Simulation summary

According to r²SCAN+rVV10, the 119Sn Mössbauer spectrum of Ba3SnI2 (C2/m) has an isomer shift against CaSnO3 or SnO2 (Sn) of 1.97 mm/s, a quadrupole splitting (Sn) of -0.22 mm/s, a field gradient Vzz (Sn) of 2.67 ×10²¹ V/m² and a field gradient's asymmetry (Sn) of 0.09.